Computed values

r2SCAN gives Fe2 H15 La3 (R3m) a net magnetization of 0.00 μB per atom. PBE predicts that B2 YIr has a net magnetization of 0.00 μB per atom.